Computed values

Sc3 Sn3 Ti2 [P6_3/mcm, no. 193]
functional: r2SCAN
ρ: 5.64 g/cm^3
formation energy with respect to competing phases: -16 meV/atom
atomization energy per atom: 4.55 eV per atom
total density of states (TDOS) at EF: 0.40 per eV per atom

Ag1 Mn1 Te2 [Pna2_1, no. 33]
functional: r2SCAN
ρ: 5.63 g/cm^3
formation energy with respect to competing phases: 69 meV/atom
atomization energy per atom: 2.92 eV per atom
total density of states (TDOS) at EF: 0.38 per eV per atom

Cl2 Li1 Sc1 [P6_3/mmc, no. 194]
functional: r2SCAN
ρ: 2.92 g/cm^3
atomization energy per atom: 3.73 eV per atom

B2 O6 Sn1 Ti1 [R-3, no. 148]
functional: r2SCAN
ρ: 4.24 g/cm^3
formation energy with respect to competing phases: 59 meV/atom
atomization energy per atom: 6.24 eV per atom

Be1 P1 Ti2 [Pmn2_1, no. 31]
functional: r2SCAN
ρ: 4.31 g/cm^3
formation energy with respect to competing phases: -20 meV/atom
atomization energy per atom: 5.07 eV per atom
total density of states (TDOS) at EF: 0.51 per eV per atom

BaSi2O5 [Pnma]
functional: r2SCAN
ρ: 3.76 g/cm^3
formation energy with respect to competing phases: -8 meV/atom
atomization energy per atom: 6.37 eV per atom
observed: density = 3.7 g/cm³ (orthorhombic, 298 K)

Ag1 F6 Na2 [P4_2/mnm, no. 136]
functional: r2SCAN
ρ: 3.44 g/cm^3
formation energy with respect to competing phases: 1 meV/atom
atomization energy per atom: 3.06 eV per atom

Li2 O5 Si2 [P2/c, no. 13]
functional: r2SCAN
ρ: 2.38 g/cm^3
formation energy with respect to competing phases: -1 meV/atom
atomization energy per atom: 5.80 eV per atom
observed: Li2 O5 Si2 (phase not stated): density = 2.454 g/cm³

Br2 S1 [Cc, no. 9]
functional: rev-vdW-DF2
ρ: 3.62 g/cm^3
formation energy with respect to competing phases: 115 meV/atom

NiC4Bi2 [P21/m]
functional: r2SCAN+rVV10
ρ: 7.56 g/cm^3
formation energy with respect to competing phases: 71 meV/atom
atomization energy per atom: 5.76 eV per atom
total density of states (TDOS) at EF: 0.27 per eV per atom

Al1 Co1 O4 Sc1 [R3m, no. 160]
functional: r2SCAN+U
ρ: 4.27 g/cm^3
formation energy with respect to competing phases: 41 meV/atom

Ba2 Ir1 Se6 Ta1 [Pnnm, no. 58]
functional: PBEsol
ρ: 7.45 g/cm^3

Fe1 Ga2 Zr6 [P-62m, no. 189]
functional: PBE
ρ: 6.89 g/cm^3
formation energy with respect to competing phases: -12 meV/atom
atomization energy per atom: 5.64 eV per atom
total density of states (TDOS) at EF: 1.14 per eV per atom

Ca2 Hf5 O12 [P1, no. 1]
functional: PBE
ρ: 8.01 g/cm^3
formation energy with respect to competing phases: 18 meV/atom
atomization energy per atom: 7.24 eV per atom

Ba2 Br1 In1 O3 [P6_3/mmc, no. 194]
functional: r2SCAN
ρ: 5.39 g/cm^3
atomization energy per atom: 4.76 eV per atom

GaAsO3 [Pnma]
functional: r2SCAN+rVV10
ρ: 6.09 g/cm^3
formation energy with respect to competing phases: 157 meV/atom
atomization energy per atom: 4.49 eV per atom

monoclinic La2CoMnO6
functional: r2SCAN
ρ: 6.91 g/cm^3
formation energy with respect to competing phases: -25 meV/atom
atomization energy per atom: 6.12 eV per atom

Ba4 Mn3 O10 [Cmce, no. 64]
functional: r2SCAN
ρ: 6.11 g/cm^3
formation energy with respect to competing phases: -10 meV/atom
atomization energy per atom: 5.39 eV per atom

N2 O2 Si2 Sr1 [Cmc2_1, no. 36]
functional: r2SCAN
ρ: 3.91 g/cm^3
formation energy with respect to competing phases: 25 meV/atom
atomization energy per atom: 6.03 eV per atom
observed: N2 O2 Si2 Sr1 (P1): density = 3.77 g/cm³ (Eu2+-activated phosphor)

CaCuSnF [P4/nmm]
functional: r2SCAN
ρ: 5.42 g/cm^3
formation energy with respect to competing phases: 102 meV/atom
atomization energy per atom: 4.23 eV per atom
total density of states (TDOS) at EF: 0.16 per eV per atom

Bi2 K2 Pd1 [Cmcm, no. 63]
functional: r2SCAN+rVV10
ρ: 6.23 g/cm^3
atomization energy per atom: 2.63 eV per atom
total density of states (TDOS) at EF: 0.503 per eV per atom

Cl3 K1 V1 [P6_3/mmc, no. 194]
functional: r2SCAN+U
ρ: 2.58 g/cm^3
formation energy with respect to competing phases: -7 meV/atom

Au1 Sr3 [R-3, no. 148]
functional: r2SCAN
ρ: 4.11 g/cm^3
formation energy with respect to competing phases: 16 meV/atom
atomization energy per atom: 2.64 eV per atom
total density of states (TDOS) at EF: 0.66 per eV per atom

K3 Mn2 O8 [R-3m, no. 166]
functional: r2SCAN
ρ: 2.95 g/cm^3
formation energy with respect to competing phases: -20 meV/atom
atomization energy per atom: 4.17 eV per atom
total density of states (TDOS) at EF: 0.49 per eV per atom

F2 Fe1 [C2/m, no. 12]
functional: r2SCAN
ρ: 4.46 g/cm^3
formation energy with respect to competing phases: 40 meV/atom
atomization energy per atom: 4.47 eV per atom
observed: F2 Fe1 (P42/mnm): cohesive energy = 4.29 eV per atom (heats of formation); F2 Fe1 (rutile, P42/mnm): density = 4.28 g/cm³

Sr2Cu6P5 [I4/mmm]
functional: PBE
ρ: 5.64 g/cm^3
formation energy with respect to competing phases: 2 meV/atom
atomization energy per atom: 3.68 eV per atom
total density of states (TDOS) at EF: 0.21 per eV per atom

F4 O1 Ti2 [Immm, no. 71]
functional: r2SCAN
ρ: 3.77 g/cm^3
atomization energy per atom: 5.74 eV per atom
total density of states (TDOS) at EF: 0.261 per eV per atom

Co3 Fe11 Zn2 [Pm-3m, no. 221]
functional: r2SCAN
ρ: 8.13 g/cm^3
atomization energy per atom: 4.35 eV per atom
total density of states (TDOS) at EF: 0.184 per eV per atom

Ba2LaCu3O7 [Pmmm]
functional: r2SCAN
ρ: 6.65 g/cm^3
formation energy with respect to competing phases: 3 meV/atom
atomization energy per atom: 5.07 eV per atom
total density of states (TDOS) at EF: 0.23 per eV per atom

Ge4 Ni4 U3 [Immm, no. 71]
functional: r2SCAN
ρ: 10.66 g/cm^3
formation energy with respect to competing phases: 32 meV/atom
atomization energy per atom: 5.09 eV per atom
total density of states (TDOS) at EF: 0.91 per eV per atom

Cu1 F6 K2 Mn1 [P4/mbm, no. 127]
functional: PBE+U
ρ: 3.47 g/cm^3

Cu1 Fe1 Na2 O4 [P2/m, no. 10]
functional: r2SCAN+U
ρ: 4.61 g/cm^3
formation energy with respect to competing phases: 30 meV/atom